1. Fe₂PSiZr (space group I4mm): DFT-r2SCAN ε2 at 0.5 eV excluding the intraband (Drude) term 55, ε2 at 0.75 eV excluding the intraband (Drude) term 40, ε2 at 1 eV excluding the intraband (Drude) term 31, ε2 at 1.25 eV excluding the intraband (Drude) term 24, ε2 at 1.5 eV excluding the intraband (Drude) term 21, ε2 at 2 eV excluding the intraband (Drude) term 13